Relaxed structures from a DFT study of the etch step (*O)3Si(OH) + HF(g) + HF(g) → (*O)2SiF(OH) + *OH + HF(g) (HF breaking the Si-O back bond, with a second HF as the proton's relay) on amorphous SiO2 with 2.1 OSiMe3 and 2.1 OH per nm²

They can include metastable forms, forms that only their symmetry keeps from distorting, and reference structures, such as a clean host or a free molecule. Many lattices were held, and may come from another functional. Learned potentials proposed many of the starting structures, and made any amorphous part.

A slab (9 C, 2 F, 38 H, 60 O and 32 Si atoms), relaxed in r2SCAN+rVV10 with the first 34 atoms held:
141
Lattice="12.0481 0 0 -0.1842 12.0409 0 0 0 27.5" pbc="T T F"
H 6.495 8.504 6
H 1.397 2.37 6.221
H 5.891 4.253 6.189
H 11.44 11.547 6.235
O 0.269 11.591 6.618
O 0.771 2.226 6.933
O 8.161 3.645 7.092
H 10.633 4.226 7.212
Si 6.606 3.958 7.436
Si 6.571 8.685 7.449
Si 0.771 0.764 7.654
O 7.192 10.182 7.743
H 2.94 4.14 7.884
Si 9.444 3.98 8.027
O 5.941 2.668 8.148
O 7.549 7.546 8.092
O 5.076 8.57 8.086
O 2.237 0.405 8.21
O 6.488 5.182 8.481
O 9.145 0.083 8.704
O 11.695 0.874 8.784
O 9.067 5.368 8.81
O 3.884 10.753 8.875
O 9.703 2.679 8.951
Si 7.654 6.183 8.968
Si 7.948 10.878 9
Si 3.326 0.06 9.347
Si 10.2 1.178 9.301
Si 4.285 9.267 9.312
O 8.806 9.659 9.647
O 2.968 8.441 9.835
O 6.863 11.426 10.101
O 5.329 9.28 10.562
O 2.308 11.819 10.685
Si 3.011 4.298 9.329
O 3.032 5.895 9.451
O 4.474 1.159 9.659
Si 5.36 2.514 9.661
O 4.374 3.739 9.993
O 1.793 3.616 10.157
O 7.319 6.46 10.521
Si 2.854 7.018 10.567
O 6.541 2.62 10.774
O 10.347 1.105 10.907
Si 9.188 9.483 11.219
O 1.401 6.779 11.251
O 10.66 10.053 11.483
O 11.732 3.272 11.579
O 4.13 7.029 11.585
Si 1.3 3.325 11.678
O 9.016 7.973 11.744
Si 7.103 11.503 11.7
O 9.037 3.18 11.781
Si 10.448 2.363 11.941
Si 4.983 8.387 11.915
O 7.964 0.87 12.044
Si 7.6 2.444 11.988
Si 7.686 7.063 11.967
Si 2.008 0.304 12.135
O 8.148 10.35 12.11
O 1.985 1.939 12.215
O 0.31 11.864 12.362
O 6.416 7.938 12.525
O 1.696 4.59 12.65
Si 1.156 6.134 12.725
O 5.85 11.351 12.712
Si 11.399 10.652 12.79
O 4.011 9.259 12.864
O 8.021 5.918 13.035
O 11.696 6.156 13.329
O 0.246 9.409 13.308
O 2.754 11.623 13.257
O 10.714 1.831 13.437
O 7.023 2.788 13.461
O 1.921 7.214 13.686
Si 3.378 10.285 13.946
O 10.315 11.263 13.857
Si 1.136 8.509 14.318
H 7.955 10.307 14.313
Si 5.952 11.301 14.357
Si 10.233 0.721 14.506
Si 8.527 5.721 14.565
O 9.165 4.232 14.697
O 8.672 1.05 14.807
Si 7.318 1.951 14.836
O 6.145 0.789 14.922
Si 11.298 6.533 14.89
O 9.708 6.804 14.906
O 2.288 9.499 14.859
O 7.173 10.387 14.872
O 4.569 10.72 14.934
H 1.942 3.329 15.262
H 9.91 4.156 15.308
O 0.06 7.88 15.357
O 7.297 5.922 15.599
H 6.839 6.767 15.59
H 2.788 6.153 15.807
O 11.058 0.84 15.87
H 4.931 1.082 15.888
O 11.695 5.327 15.877
O 7.093 2.865 16.104
H 0.659 2.519 16.164
C 1.488 3.226 16.253
H 10.358 9.804 16.402
H 1.203 10.896 16.381
F 4.217 1.205 16.523
C 2.333 6.091 16.798
H 2.246 2.788 16.908
Si 0.925 4.876 16.876
H 1.744 0.401 17.144
H 2.048 7.098 17.114
H 9.041 10.738 17.124
C 10.1 10.478 17.225
C 0.944 11.541 17.222
Si 11.195 11.982 17.246
H 3.109 5.739 17.488
H 4.017 11.904 17.519
H 9.585 3.455 17.657
H 5.655 4.988 17.728
H 8.694 4.988 17.729
Si 7.157 3.049 17.751
H 7.902 0.702 18.033
H 4.749 3.481 17.967
C 8.734 3.967 18.119
H 1.245 11.018 18.134
F 4.136 11.218 18.148
C 5.658 4.023 18.242
H 10.212 9.911 18.155
H 6.195 0.863 18.448
C 7.169 1.354 18.52
C 0.27 4.844 18.614
C 11.033 1.019 18.719
H 11.691 1.894 18.718
H 11.451 4.192 18.729
H 10 1.368 18.764
H -0.029 5.85 18.925
H 8.932 4.022 19.194
H 5.633 4.207 19.32
H 1.046 4.502 19.306
H 11.235 0.462 19.64
H 7.432 1.401 19.582

A slab (9 C, 2 F, 38 H, 60 O and 32 Si atoms), relaxed in r2SCAN+rVV10 with the first 34 atoms held:
141
Lattice="12.0481 0 0 -0.1842 12.0409 0 0 0 27.5" pbc="T T F"
H 6.495 8.504 6
H 1.397 2.37 6.221
H 5.891 4.253 6.189
H 11.44 11.547 6.235
O 0.269 11.591 6.618
O 0.771 2.226 6.933
O 8.161 3.645 7.092
H 10.633 4.226 7.212
Si 6.606 3.958 7.436
Si 6.571 8.685 7.449
Si 0.771 0.764 7.654
O 7.192 10.182 7.743
H 2.94 4.14 7.884
Si 9.444 3.98 8.027
O 5.941 2.668 8.148
O 7.549 7.546 8.092
O 5.076 8.57 8.086
O 2.237 0.405 8.21
O 6.488 5.182 8.481
O 9.145 0.083 8.704
O 11.695 0.874 8.784
O 9.067 5.368 8.81
O 3.884 10.753 8.875
O 9.703 2.679 8.951
Si 7.654 6.183 8.968
Si 7.948 10.878 9
Si 3.326 0.06 9.347
Si 10.2 1.178 9.301
Si 4.285 9.267 9.312
O 8.806 9.659 9.647
O 2.968 8.441 9.835
O 6.863 11.426 10.101
O 5.329 9.28 10.562
O 2.308 11.819 10.685
Si 2.974 4.296 9.329
O 2.992 5.893 9.443
O 4.476 1.163 9.665
Si 5.344 2.531 9.658
O 4.34 3.74 9.987
O 1.758 3.608 10.162
O 7.347 6.445 10.53
Si 2.859 7.016 10.567
O 6.516 2.705 10.78
O 10.346 1.091 10.908
Si 9.255 9.498 11.191
O 1.42 6.781 11.28
O 10.743 10.043 11.423
O 4.162 7.009 11.553
O 9.055 3.196 11.743
O 11.751 3.21 11.681
Si 1.319 3.308 11.701
O 9.045 7.998 11.724
Si 7.107 11.486 11.728
Si 7.607 2.486 11.95
Si 4.987 8.381 11.898
O 7.896 0.908 11.988
Si 10.431 2.331 11.96
Si 7.71 7.095 11.956
Si 2.051 0.3 12.149
O 8.26 10.41 12.077
O 2.035 1.934 12.225
O 0.358 11.852 12.412
O 6.44 7.988 12.483
O 1.734 4.578 12.654
Si 1.194 6.122 12.751
O 3.974 9.237 12.811
Si 11.458 10.602 12.764
O 6.004 11.22 12.871
O 8.034 6.029 13.104
O 0.287 9.342 13.262
O 2.832 11.644 13.256
O 11.741 6.14 13.361
O 10.541 1.774 13.469
O 7.129 2.845 13.474
O 1.985 7.185 13.709
H 7.642 9.708 13.725
O 10.355 11.175 13.828
Si 3.415 10.272 13.917
Si 1.183 8.488 14.313
Si 10.108 0.579 14.467
O 5.933 0.845 14.634
O 7.273 9.867 14.606
Si 6.115 11.036 14.598
O 8.479 0.766 14.671
Si 7.277 1.849 14.743
Si 8.352 6.224 14.702
O 2.296 9.524 14.832
Si 11.316 6.552 14.908
O 9.776 6.991 14.863
O 4.596 10.589 14.94
H 1.855 3.315 15.113
H 7.118 8.012 15.277
H 5.266 0.983 15.35
O 8.587 4.782 15.362
O 7.181 7.055 15.44
O 0.136 7.873 15.377
H 7.848 4.204 15.584
O 10.802 0.76 15.895
H 0.528 2.467 15.923
O 11.651 5.355 15.913
H 2.753 6.075 15.967
O 7.146 2.646 16.116
C 1.376 3.14 16.082
F 6.454 11.32 16.25
H 10.021 9.726 16.33
H 0.899 10.774 16.279
H 2.102 2.624 16.72
F 4.625 0.615 16.887
Si 0.832 4.743 16.851
C 2.257 5.941 16.933
H 5.112 11.974 16.879
H 8.733 10.667 17.078
H 1.507 0.161 17.22
C 9.785 10.379 17.177
C 0.656 11.335 17.183
Si 10.923 11.847 17.235
H 1.937 6.926 17.287
H 5.311 4.644 17.4
H 4.511 3.077 17.644
H 3.005 5.562 17.636
Si 6.978 2.884 17.784
H 9.305 3.702 17.856
C 5.332 3.715 17.979
H 8.183 5.045 17.991
H 0.898 10.691 18.035
H 7.708 0.529 18.147
H 9.883 9.779 18.087
C 8.357 4.012 18.302
H 11.344 3.827 18.58
C 0.154 4.501 18.566
C 10.826 0.866 18.738
C 7.096 1.258 18.683
H 9.878 1.406 18.699
H 11.628 1.602 18.844
H 6.114 0.811 18.851
H 5.15 3.976 19.027
H 11.88 5.457 18.99
H 0.92 4.084 19.228
H 8.467 3.994 19.391
H 10.821 0.251 19.644
H 7.557 1.419 19.662

A slab (9 C, 2 F, 38 H, 60 O and 32 Si atoms), relaxed in r2SCAN+rVV10 with the first 34 atoms held:
141
Lattice="12.0481 0 0 -0.1842 12.0409 0 0 0 27.5" pbc="T T F"
H 6.495 8.504 6
H 1.397 2.37 6.221
H 5.891 4.253 6.189
H 11.44 11.547 6.235
O 0.269 11.591 6.618
O 0.771 2.226 6.933
O 8.161 3.645 7.092
H 10.633 4.226 7.212
Si 6.606 3.958 7.436
Si 6.571 8.685 7.449
Si 0.771 0.764 7.654
O 7.192 10.182 7.743
H 2.94 4.14 7.884
Si 9.444 3.98 8.027
O 5.941 2.668 8.148
O 7.549 7.546 8.092
O 5.076 8.57 8.086
O 2.237 0.405 8.21
O 6.488 5.182 8.481
O 9.145 0.083 8.704
O 11.695 0.874 8.784
O 9.067 5.368 8.81
O 3.884 10.753 8.875
O 9.703 2.679 8.951
Si 7.654 6.183 8.968
Si 7.948 10.878 9
Si 3.326 0.06 9.347
Si 10.2 1.178 9.301
Si 4.285 9.267 9.312
O 8.806 9.659 9.647
O 2.968 8.441 9.835
O 6.863 11.426 10.101
O 5.329 9.28 10.562
O 2.308 11.819 10.685
Si 2.973 4.299 9.329
O 3.004 5.897 9.454
O 4.477 1.162 9.667
Si 5.343 2.534 9.655
O 4.334 3.737 9.986
O 1.752 3.621 10.162
O 7.354 6.43 10.533
Si 2.852 7.021 10.573
O 6.523 2.737 10.758
O 10.354 1.099 10.908
Si 9.259 9.506 11.194
O 1.411 6.788 11.278
O 10.753 10.039 11.426
O 4.143 7.03 11.577
O 9.066 3.215 11.732
O 11.755 3.222 11.681
Si 1.32 3.319 11.702
O 9.061 7.995 11.711
Si 7.133 11.5 11.73
O 7.9 0.935 11.936
Si 7.612 2.511 11.927
Si 5 8.382 11.9
Si 10.434 2.341 11.959
Si 7.747 7.075 11.951
Si 2.041 0.312 12.141
O 8.275 10.425 12.074
O 2.043 1.945 12.219
O 0.346 11.878 12.398
O 6.463 7.972 12.46
O 1.732 4.591 12.656
Si 1.187 6.133 12.753
Si 11.457 10.622 12.762
O 4.081 9.261 12.889
O 6.04 11.256 12.901
O 8.057 6.022 13.11
O 2.813 11.632 13.243
O 0.316 9.384 13.269
O 7.116 2.871 13.438
O 11.737 6.158 13.367
O 10.549 1.786 13.469
O 1.983 7.204 13.701
H 7.001 9.189 13.697
O 10.363 11.192 13.829
Si 3.415 10.291 13.934
Si 1.187 8.503 14.317
Si 10.066 0.591 14.447
O 8.435 0.764 14.555
O 5.876 0.914 14.622
O 6.964 9.593 14.575
Si 6.123 11.01 14.598
Si 7.243 1.857 14.698
Si 8.38 6.177 14.716
O 2.324 9.513 14.847
Si 11.312 6.574 14.916
O 9.77 7.012 14.871
O 4.539 10.73 15.007
H 1.731 3.267 15.077
H 5.215 1.064 15.336
O 8.707 4.737 15.334
O 0.134 7.897 15.375
H 7.051 7.879 15.368
O 7.173 6.919 15.485
H 8.012 4.121 15.606
O 10.667 0.767 15.918
O 11.656 5.387 15.924
H 2.778 5.994 15.888
H 0.883 11.182 15.896
H 0.417 2.469 15.953
O 7.213 2.663 16.074
C 1.294 3.113 16.069
F 6.683 11.366 16.082
H 4.021 11.765 16.11
H 10.037 9.686 16.188
F 4.074 0.595 16.507
H 2.033 2.576 16.672
Si 0.834 4.74 16.839
C 2.3 5.891 16.867
C 0.668 11.398 16.946
C 9.852 10.267 17.097
H 8.786 10.513 17.117
H 1.485 0.2 17.236
H 2.017 6.89 17.212
Si 10.914 11.788 17.171
H 5.481 4.763 17.34
H 4.526 3.271 17.421
H 0.978 10.523 17.526
H 3.055 5.503 17.558
Si 6.935 2.817 17.734
C 5.372 3.807 17.862
H 10.062 9.611 17.949
H 8.449 4.76 18.041
H 9.323 3.23 18.068
H 5.874 0.623 18.194
H 7.629 0.5 18.262
C 8.406 3.728 18.396
C 6.78 1.142 18.509
H 11.309 3.963 18.594
C 0.183 4.547 18.57
H 11.436 1.618 18.744
C 10.855 0.691 18.754
H 9.81 0.946 18.942
H 5.123 4.022 18.906
H -0.037 5.526 19.008
H 0.917 4.052 19.213
H 8.399 3.737 19.491
H 11.207 0.093 19.602
H 6.747 1.253 19.598

A slab (9 C, 2 F, 38 H, 60 O and 32 Si atoms), relaxed in r2SCAN+rVV10 with the first 34 atoms held:
141
Lattice="12.0481 0 0 -0.1842 12.0409 0 0 0 27.5" pbc="T T F"
H 6.495 8.504 6
H 1.397 2.37 6.221
H 5.891 4.253 6.189
H 11.44 11.547 6.235
O 0.269 11.591 6.618
O 0.771 2.226 6.933
O 8.161 3.645 7.092
H 10.633 4.226 7.212
Si 6.606 3.958 7.436
Si 6.571 8.685 7.449
Si 0.771 0.764 7.654
O 7.192 10.182 7.743
H 2.94 4.14 7.884
Si 9.444 3.98 8.027
O 5.941 2.668 8.148
O 7.549 7.546 8.092
O 5.076 8.57 8.086
O 2.237 0.405 8.21
O 6.488 5.182 8.481
O 9.145 0.083 8.704
O 11.695 0.874 8.784
O 9.067 5.368 8.81
O 3.884 10.753 8.875
O 9.703 2.679 8.951
Si 7.654 6.183 8.968
Si 7.948 10.878 9
Si 3.326 0.06 9.347
Si 10.2 1.178 9.301
Si 4.285 9.267 9.312
O 8.806 9.659 9.647
O 2.968 8.441 9.835
O 6.863 11.426 10.101
O 5.329 9.28 10.562
O 2.308 11.819 10.685
Si 2.972 4.302 9.325
O 2.996 5.901 9.447
O 4.476 1.163 9.668
Si 5.341 2.537 9.652
O 4.331 3.741 9.983
O 1.751 3.629 10.154
O 7.353 6.432 10.528
Si 2.831 7.02 10.566
O 6.533 2.754 10.728
O 10.353 1.108 10.909
Si 9.274 9.514 11.191
O 1.389 6.791 11.27
O 10.758 10.062 11.442
O 4.117 7.029 11.581
O 9.061 3.225 11.711
O 11.754 3.249 11.651
Si 1.318 3.334 11.695
O 9.071 8.001 11.7
Si 7.16 11.507 11.737
O 7.871 0.952 11.92
Si 10.436 2.367 11.948
Si 7.6 2.537 11.918
Si 7.771 7.067 11.938
Si 4.989 8.368 11.886
Si 2.043 0.325 12.139
O 8.289 10.425 12.075
O 2.044 1.959 12.21
O 6.449 7.923 12.447
O 0.349 11.901 12.412
O 1.734 4.607 12.649
Si 1.182 6.146 12.755
Si 11.429 10.673 12.789
O 4.12 9.275 12.898
O 6.128 11.227 12.986
O 8.105 6.011 13.077
O 2.826 11.64 13.233
O 0.276 9.434 13.322
O 7.069 2.932 13.391
O 11.746 6.152 13.402
O 10.585 1.831 13.456
O 1.968 7.246 13.679
H 6.749 8.686 13.841
O 10.32 11.265 13.83
Si 3.423 10.308 13.933
Si 1.175 8.534 14.324
Si 10.018 0.68 14.441
O 8.406 0.91 14.51
Si 6.16 10.693 14.55
O 5.72 1.249 14.75
Si 7.171 1.968 14.705
Si 8.533 5.944 14.654
O 6.808 9.217 14.658
O 2.337 9.526 14.841
O 9.783 6.964 14.91
O 9.098 4.478 14.962
Si 11.343 6.57 14.957
O 4.578 10.718 14.997
H 1.796 3.286 15.073
O 0.144 7.912 15.395
H 8.578 3.893 15.541
H 5.242 1.185 15.591
O 7.28 6.36 15.596
H 7.063 7.301 15.644
H 0.818 11.278 15.743
H 2.852 6.011 15.839
F 6.844 11.34 15.824
O 10.616 0.838 15.918
H 0.479 2.505 15.958
O 11.728 5.413 15.983
O 7.413 2.815 16.056
C 1.367 3.135 16.069
H 9.96 9.779 16.238
H 4.139 11.656 16.232
H 2.105 2.585 16.663
F 4.171 0.369 16.802
C 2.397 5.919 16.829
C 0.666 11.441 16.813
Si 0.937 4.764 16.852
H 1.53 0.201 17.113
Si 10.937 11.872 17.147
H 2.117 6.922 17.167
C 9.857 10.358 17.162
H 4.602 3.17 17.295
H 5.417 4.745 17.297
H 0.976 10.527 17.328
H 8.799 10.615 17.274
H 3.17 5.544 17.508
Si 7.035 2.946 17.685
C 5.375 3.768 17.789
H 8.36 5.012 17.979
H 10.132 9.699 17.992
H 6.128 0.683 18.141
H 7.893 0.666 18.102
H 9.364 3.567 18.154
C 7.022 1.243 18.426
C 8.388 3.999 18.393
C 0.346 4.575 18.604
C 10.994 0.799 18.729
H 11.633 1.686 18.68
H 11.48 3.98 18.668
H 5.065 3.919 18.828
H 9.975 1.127 18.948
H 0.132 5.554 19.044
H 1.108 4.091 19.224
H 7.046 1.302 19.519
H 8.312 4.074 19.482
H 11.338 0.194 19.574

A slab (9 C, 2 F, 38 H, 60 O and 32 Si atoms), relaxed in r2SCAN+rVV10 with the first 34 atoms held:
141
Lattice="12.0481 0 0 -0.1842 12.0409 0 0 0 27.5" pbc="T T F"
H 6.495 8.504 6
H 1.397 2.37 6.221
H 5.891 4.253 6.189
H 11.44 11.547 6.235
O 0.269 11.591 6.618
O 0.771 2.226 6.933
O 8.161 3.645 7.092
H 10.633 4.226 7.212
Si 6.606 3.958 7.436
Si 6.571 8.685 7.449
Si 0.771 0.764 7.654
O 7.192 10.182 7.743
H 2.94 4.14 7.884
Si 9.444 3.98 8.027
O 5.941 2.668 8.148
O 7.549 7.546 8.092
O 5.076 8.57 8.086
O 2.237 0.405 8.21
O 6.488 5.182 8.481
O 9.145 0.083 8.704
O 11.695 0.874 8.784
O 9.067 5.368 8.81
O 3.884 10.753 8.875
O 9.703 2.679 8.951
Si 7.654 6.183 8.968
Si 7.948 10.878 9
Si 3.326 0.06 9.347
Si 10.2 1.178 9.301
Si 4.285 9.267 9.312
O 8.806 9.659 9.647
O 2.968 8.441 9.835
O 6.863 11.426 10.101
O 5.329 9.28 10.562
O 2.308 11.819 10.685
Si 3.017 4.3 9.33
O 3.033 5.896 9.454
O 4.476 1.159 9.661
Si 5.363 2.513 9.666
O 4.383 3.743 9.994
O 1.802 3.609 10.156
O 7.31 6.455 10.52
Si 2.858 7.019 10.573
O 6.538 2.611 10.796
O 10.335 1.098 10.907
Si 9.195 9.477 11.215
O 1.408 6.778 11.262
O 10.665 10.044 11.476
O 11.734 3.264 11.56
O 4.138 7.027 11.583
Si 1.303 3.323 11.675
O 9.012 7.968 11.732
Si 7.101 11.492 11.696
O 9.04 3.174 11.79
Si 10.455 2.358 11.935
Si 4.959 8.4 11.923
Si 7.606 2.436 12.004
Si 7.66 7.088 11.955
Si 2.009 0.301 12.137
O 7.95 0.855 12.075
O 8.156 10.347 12.117
O 1.981 1.935 12.215
O 0.313 11.85 12.355
O 6.42 8.001 12.502
O 1.695 4.583 12.65
Si 1.162 6.128 12.736
O 5.838 11.308 12.69
O 3.941 9.299 12.796
Si 11.406 10.635 12.786
O 7.961 5.962 13.061
O 11.69 6.153 13.314
O 0.239 9.387 13.31
O 2.745 11.638 13.277
O 10.718 1.835 13.432
O 7.076 2.771 13.501
O 1.924 7.202 13.701
O 10.319 11.26 13.842
Si 3.347 10.271 13.939
H 7.854 10.182 14.133
Si 1.135 8.492 14.328
Si 5.907 11.289 14.328
Si 10.288 0.716 14.51
Si 8.382 6.037 14.63
Si 7.34 1.866 14.843
H 5.249 4.656 14.824
O 9.698 6.976 14.813
F 4.744 7.378 14.773
O 7.172 10.355 14.804
O 6.187 0.736 14.9
O 8.741 1.057 14.883
Si 11.258 6.548 14.856
O 2.258 9.513 14.872
O 4.554 10.681 14.925
H 4.136 3.294 14.973
H 5.632 7.095 14.975
O 8.782 4.582 15.166
O 7.136 6.721 15.435
O 0.069 7.855 15.366
C 4.654 4.078 15.537
H 8.168 4.066 15.72
O 11.186 0.807 15.83
O 11.586 5.327 15.824
H 3.897 4.76 15.934
H 7.32 7.451 16.067
H 7.274 9.498 16.071
O 7.13 2.787 16.154
H 10.724 9.735 16.208
H 1.482 11.189 16.544
H 0.66 2.729 16.763
F 7.352 8.905 16.833
Si 5.708 3.353 16.886
H 4.549 1.166 17.01
H 1.963 3.903 16.967
H 9.318 10.464 16.997
C 10.4 10.323 17.069
Si 11.274 11.956 17.216
H 1.759 0.668 17.444
C 1.019 3.549 17.392
Si 11.819 4.925 17.413
C 1.062 11.745 17.387
H 9.772 3.543 17.579
H 6.754 5.469 17.638
C 4.864 1.929 17.727
H 1.351 6.78 17.885
H 9.456 5.218 18.049
H 10.581 9.717 17.963
C 10.181 4.4 18.121
C 6.281 4.612 18.122
H 3.969 2.285 18.249
C 0.417 6.416 18.323
H 11.745 7.24 18.292
H 1.302 11.185 18.297
H 1.226 3.154 18.391
H 9.677 1.041 18.514
H 5.514 1.454 18.468
C 10.745 0.85 18.658
H 5.435 4.988 18.705
H 11.239 1.811 18.813
H 7 4.172 18.82
H 10.267 4.125 19.177
H 0.606 6.179 19.375
H 10.857 0.263 19.575

A slab (9 C, 2 F, 38 H, 60 O and 32 Si atoms), relaxed in r2SCAN+rVV10 with the first 34 atoms held:
141
Lattice="12.0481 0 0 -0.1842 12.0409 0 0 0 27.5" pbc="T T F"
H 6.495 8.504 6
H 1.397 2.37 6.221
H 5.891 4.253 6.189
H 11.44 11.547 6.235
O 0.269 11.591 6.618
O 0.771 2.226 6.933
O 8.161 3.645 7.092
H 10.633 4.226 7.212
Si 6.606 3.958 7.436
Si 6.571 8.685 7.449
Si 0.771 0.764 7.654
O 7.192 10.182 7.743
H 2.94 4.14 7.884
Si 9.444 3.98 8.027
O 5.941 2.668 8.148
O 7.549 7.546 8.092
O 5.076 8.57 8.086
O 2.237 0.405 8.21
O 6.488 5.182 8.481
O 9.145 0.083 8.704
O 11.695 0.874 8.784
O 9.067 5.368 8.81
O 3.884 10.753 8.875
O 9.703 2.679 8.951
Si 7.654 6.183 8.968
Si 7.948 10.878 9
Si 3.326 0.06 9.347
Si 10.2 1.178 9.301
Si 4.285 9.267 9.312
O 8.806 9.659 9.647
O 2.968 8.441 9.835
O 6.863 11.426 10.101
O 5.329 9.28 10.562
O 2.308 11.819 10.685
Si 3.013 4.298 9.331
O 3.025 5.894 9.455
O 4.476 1.159 9.661
Si 5.363 2.515 9.665
O 4.38 3.742 9.993
O 1.799 3.605 10.156
O 7.31 6.463 10.519
Si 2.857 7.019 10.572
O 6.541 2.621 10.79
O 10.335 1.097 10.907
Si 9.19 9.476 11.215
O 1.414 6.788 11.273
O 10.666 10.036 11.46
O 11.734 3.26 11.568
O 4.142 7.026 11.579
Si 1.302 3.321 11.678
O 9.008 7.97 11.741
Si 7.102 11.494 11.697
O 9.043 3.17 11.799
Si 10.456 2.351 11.943
Si 4.972 8.393 11.919
Si 7.603 2.44 12.003
Si 7.671 7.071 11.964
Si 2.005 0.301 12.133
O 7.948 0.86 12.063
O 8.151 10.346 12.117
O 1.983 1.934 12.217
O 0.308 11.852 12.342
O 6.413 7.966 12.524
O 1.695 4.584 12.647
Si 1.162 6.128 12.74
O 5.835 11.318 12.691
O 3.972 9.262 12.845
Si 11.416 10.623 12.765
O 7.985 5.93 13.043
O 11.686 6.164 13.297
O 0.273 9.385 13.268
O 2.741 11.619 13.261
O 10.732 1.812 13.433
O 7.057 2.773 13.494
O 1.925 7.19 13.724
O 10.327 11.23 13.826
Si 3.34 10.267 13.946
H 7.856 10.181 14.245
Si 1.126 8.492 14.324
Si 5.889 11.318 14.329
Si 10.275 0.684 14.49
Si 8.431 5.865 14.611
O 8.717 1.005 14.819
Si 7.346 1.869 14.832
O 9.69 6.883 14.837
O 7.12 10.361 14.848
O 6.163 0.766 14.899
Si 11.264 6.534 14.85
O 2.251 9.509 14.879
O 4.538 10.705 14.931
O 8.987 4.394 14.979
H 5.177 4.639 15.137
H 4.123 3.233 15.329
H 6.389 6.678 15.293
O 0.026 7.885 15.342
F 4.892 7.638 15.459
O 7.222 6.279 15.587
H 8.475 3.942 15.671
O 11.129 0.755 15.841
O 11.706 5.33 15.797
C 4.674 4.007 15.874
H 5.341 8.215 16.075
H 6.814 9.529 16.111
O 7.233 2.765 16.167
H 10.348 9.713 16.241
H 3.945 4.638 16.392
H 0.492 2.599 16.715
H 1.95 3.588 16.829
H 8.932 10.622 16.804
H 1.154 10.878 16.787
F 6.401 9.063 16.853
C 9.971 10.364 17.035
Si 5.89 3.262 17.069
H 4.798 1.036 17.184
C 0.989 3.374 17.306
Si 10.997 11.903 17.254
Si -0.06 4.904 17.371
H 1.518 0.37 17.648
C 0.73 11.501 17.581
H 9.818 3.762 17.69
H 1.775 6.536 17.696
H 6.974 5.345 17.836
C 5.164 1.769 17.908
H 9.958 9.78 17.961
H 9.694 5.483 18.08
C 10.335 4.599 18.169
C 0.841 6.299 18.216
H 0.237 7.211 18.237
H 1.192 2.972 18.303
C 6.537 4.467 18.318
H 9.426 1.202 18.367
H 4.317 2.07 18.534
H 0.842 10.953 18.522
C 10.451 0.904 18.61
H 5.893 1.274 18.555
H 11.033 1.811 18.784
H 7.298 4.002 18.952
H 5.726 4.808 18.969
H 10.43 4.367 19.235
H 1.089 6.038 19.25
H 10.419 0.341 19.549

A slab (9 C, 2 F, 38 H, 60 O and 32 Si atoms), relaxed in r2SCAN+rVV10 with the first 34 atoms held:
141
Lattice="12.0481 0 0 -0.1842 12.0409 0 0 0 27.5" pbc="T T F"
H 6.495 8.504 6
H 1.397 2.37 6.221
H 5.891 4.253 6.189
H 11.44 11.547 6.235
O 0.269 11.591 6.618
O 0.771 2.226 6.933
O 8.161 3.645 7.092
H 10.633 4.226 7.212
Si 6.606 3.958 7.436
Si 6.571 8.685 7.449
Si 0.771 0.764 7.654
O 7.192 10.182 7.743
H 2.94 4.14 7.884
Si 9.444 3.98 8.027
O 5.941 2.668 8.148
O 7.549 7.546 8.092
O 5.076 8.57 8.086
O 2.237 0.405 8.21
O 6.488 5.182 8.481
O 9.145 0.083 8.704
O 11.695 0.874 8.784
O 9.067 5.368 8.81
O 3.884 10.753 8.875
O 9.703 2.679 8.951
Si 7.654 6.183 8.968
Si 7.948 10.878 9
Si 3.326 0.06 9.347
Si 10.2 1.178 9.301
Si 4.285 9.267 9.312
O 8.806 9.659 9.647
O 2.968 8.441 9.835
O 6.863 11.426 10.101
O 5.329 9.28 10.562
O 2.308 11.819 10.685
Si 3.016 4.296 9.329
O 3.03 5.894 9.444
O 4.476 1.16 9.66
Si 5.366 2.514 9.668
O 4.384 3.744 9.992
O 1.804 3.605 10.157
O 7.305 6.446 10.524
Si 2.853 7.014 10.563
O 6.536 2.617 10.803
O 10.332 1.089 10.907
Si 9.194 9.478 11.216
O 1.408 6.775 11.256
O 10.669 10.03 11.486
O 11.735 3.25 11.556
O 4.141 7.021 11.569
Si 1.302 3.317 11.676
O 9.002 7.967 11.72
Si 7.101 11.49 11.699
O 9.044 3.169 11.777
Si 10.453 2.348 11.936
Si 4.964 8.391 11.907
Si 7.607 2.443 12.013
Si 7.669 7.069 11.961
Si 2.001 0.295 12.135
O 7.934 0.858 12.082
O 8.158 10.35 12.112
O 1.982 1.928 12.216
O 0.307 11.845 12.36
O 6.404 7.97 12.522
O 1.69 4.581 12.646
Si 1.157 6.127 12.731
O 5.833 11.286 12.685
Si 11.399 10.631 12.799
O 3.975 9.243 12.855
O 7.97 5.98 13.097
O 11.688 6.169 13.299
O 0.244 9.393 13.329
O 2.745 11.611 13.259
O 10.711 1.832 13.435
O 7.11 2.8 13.514
O 1.938 7.197 13.691
O 10.305 11.26 13.844
Si 3.349 10.265 13.946
Si 1.137 8.48 14.333
H 7.939 10.275 14.325
Si 5.906 11.293 14.325
Si 10.279 0.718 14.522
Si 8.305 6.227 14.688
Si 11.234 6.555 14.842
O 9.706 7.054 14.774
H 6.611 7.673 14.759
O 7.118 10.309 14.838
O 6.176 0.751 14.856
O 8.729 1.055 14.877
Si 7.332 1.878 14.858
O 2.275 9.487 14.877
O 4.553 10.684 14.929
H 4.298 3.884 15.117
O 7.109 7.103 15.353
O 0.091 7.828 15.371
O 8.595 4.876 15.479
H 5.38 5.233 15.518
O 11.185 0.804 15.832
H 7.937 4.21 15.751
O 11.518 5.31 15.79
C 4.762 4.436 15.941
O 7.095 2.821 16.136
H 10.787 9.731 16.189
H 7.1 9.85 16.372
H 1.521 11.226 16.387
H 3.961 4.921 16.509
H 0.606 2.665 16.616
H 1.949 3.81 16.644
H 4.367 1.296 16.773
H 9.399 10.443 17.029
Si 5.762 3.326 17.051
C 10.484 10.308 17.066
C 1.055 3.483 17.185
Si 11.344 11.949 17.204
H 1.834 0.668 17.342
Si 11.895 4.884 17.35
F 6.996 9.818 17.326
C 1.141 11.744 17.27
C 4.776 1.86 17.615
H 9.83 3.564 17.687
H 1.548 6.661 17.716
H 7.252 11.351 17.716
F 7.625 0.236 17.767
H 10.697 9.693 17.947
H 7.02 5.166 18.111
H 1.431 11.149 18.143
H 5.385 1.181 18.215
H 3.935 2.204 18.227
H 1.374 3.092 18.156
C 10.324 4.39 18.206
H 9.623 5.231 18.225
C 0.626 6.341 18.21
H -0.051 7.201 18.232
C 6.498 4.272 18.464
H 9.821 1.027 18.586
C 10.891 0.827 18.684
H 11.41 1.776 18.834
H 7.214 3.656 19.017
H 10.508 4.083 19.24
H 5.72 4.596 19.163
H 0.871 6.085 19.246
H 11.035 0.221 19.585
